[MACE-MPA-0 (machine-learned potential)] rhombohedral NiCu3 (space group R-3m, #166): formation energy = 0.01 eV per atom
[LDA] Ni2AsI, (11-20) surface slab, about 8 Å thick (on the ordered crystal's own axes): mean density of states in a window of roughly ±0.2 eV centred on E_F = 0.626 states/eV per atom
[PBE] IrPd2Ni5Si8 (space group Pm), Li substituting for Ni (site 2 of 5), 20% Li: mean density of states in a window of roughly ±0.4 eV centred on E_F = 0.321 states/eV per atom
[PBE] HfZrNbN3 (space group P3m1), (11-20) surface, 4.8 Å film: avg. NN distance r_NN = 2.161 Å, film thickness (nucleus to nucleus) = 3.134 Å, shortest interatomic distance = 2.127 Å